Computed values

ordered W₀.₇₅Mo₀.₂₅ in R3̄m, #166, substitutional Cr impurity at the Mo site (Cr_Mo), +1% (0001) biaxial strain ({111} of the parent cubic lattice), 20% Cr-doped / PBE / average DOS within approximately ±0.4 eV of the Fermi level: 0.552 states/eV per atom
Th3In5 in Cmcm, Pb substituting for In (site 2 of 3), 1 in 20 / PBEsol / average DOS within approximately ±0.4 eV of the Fermi level: 0.559 states/eV per atom
Ti₃IrSi₄ in Pm, #6, neutral Si vacancy (V_Si) (site 4 of 4), supercell size: 32 atoms / r2SCAN / average DOS within approximately ±0.4 eV of the Fermi level: 0.554 states/eV per atom
TaMoS₂Se₂ in P6̄m2, #187, neutral S vacancy (V_S), supercell size: 24 atoms / LDA / average DOS within approximately ±0.4 eV of the Fermi level: 0.527 states/eV per atom